Calculated properties

At the DFT-HSE06 level, the (101) facet of scheelite-type yttrium vanadate (I41/a) (outermost layer Y, subsurface O, from the bulk band edges) shows a CBM depth below vacuum of 2.46 eV. At the DFT-r2SCAN level, the (100) facet of Ba2Si5N8 (Pmn21) (outermost layer a half layer of Si2N4, subsurface Ba2Si3N4, from the bulk band edges) shows a CBM depth below vacuum of 1.87 eV. At the DFT-r2SCAN level, the (11-1) surface of PbBiO(AsO4) (C2/m) (ending in Pb over O, from the bulk band edges) shows a CBM depth below vacuum of 2.16 eV. According to DFT-r2SCAN, the (001) facet of β-barium tetraborate (outermost layer BaB2O3 (out of BaB4O3), subsurface 2 B (out of BaB4O3), 4 O, 4 O, BaB4O3 and BaB4O3, from the bulk band edges) has a CBM depth below vacuum of -1.62 eV. According to DFT-HSE06, the (110) facet of cubic perovskite CsHgF3 (outermost layer a half layer of F, subsurface CsHgF, from the bulk band edges) has a CBM depth below vacuum of 5.24 eV. According to DFT-r2SCAN, the (110) facet of CaFeOSe (Cmc21) (outermost layer O, subsurface Fe, from the bulk band edges) has a CBM depth below vacuum of 3.23 eV. At the r²SCAN+rVV10 level, the (001) facet of MnAl2Te4 (I-42m) (outermost layer a half layer of Mn, subsurface 2 Te, from the bulk band edges) shows a CBM depth below vacuum of 4.51 eV. At the DFT-r2SCAN level, the (01-12) facet of alpha-hexaboron monoxide (outermost layer B, subsurface 2 B, from the bulk band edges) shows a CBM depth below vacuum of 3.75 eV.